First-principles data

Calculations on wz-ZnS with a cation-site Cd concentration of 33.3% (fully relaxed, one Zn32Cd16S48 SQS, uniform switching through the layered hexagonal (P6_3/mmc) structure) with r2SCAN+rVV10 yield a transition-state cell volume normalized per cation site of 41.86 Å³, a (c/a)_TS of 1.421 and a calculated bandgap energy (at the transition state) of 1.85 eV. With r2SCAN+rVV10, we obtain for HfO2:Sc (Pca2₁, 12.5% cation-site substitution, 3.12% of O sites vacant for charge balance) ((001)-oriented film at -2% epitaxial strain, biaxial, one Hf28Sc4O62 special quasirandom structure, uniform switching through the t-phase) (remark: the tetragonal structure is distorted) a transition-state cell volume normalized per cation site of 32.14 Å³ and a calculated bandgap energy (at the transition state) of 4.66 eV. With r2SCAN+rVV10, we obtain for the nonpolar Pbcn phase of Hf0.5Zr0.5O2 with 3.12% cation-site Sc and 1.56% anion-site H substitution (0 GPa, Zr16Hf15ScO63H quasirandom supercell, single configuration) a cell volume normalized per cation site of 36.61 Å³. Calculations on polar o-ZrO2 co-doped on the cation sublattice with Sr (3.12%) and W (3.12%) (fully relaxed, one Zr30SrWO64 SQS, lowest unconstrained polarization switching pathway found for 32 f.u.) with r2SCAN+rVV10 yield a transition-state cell volume normalized per cation site of 34.45 Å³ and a calculated bandgap energy (at the transition state) of 3.33 eV.